HSE06+D3(BJ) gives Se6SnTe2Zr3 (#1) (at 3 GPa) a density of states within about 0.4 eV of the Fermi energy of 0.114 states/eV per atom.